crystal & system & theory & minimum Si–Co bond length [Å] & max. Si-Co bond distance [Å] & interatomic distance of the Si-O bond (substrate to adsorbate) [Å] \\
\hline
CoSi$_2$(111) without adsorbates, its outer trilayer consisting of one Co plane between two Si planes & surface Si atom (bonded to 3 Co, and to O of the adsorbate; 0.1 Å above the adsorbate-free surface's top heavy atom) beside intact adsorbed HCHO, adsorbed at an areal density of 0.91/nm² & r²SCAN+rVV10 & 2.22 & 2.39 & 1.74 \\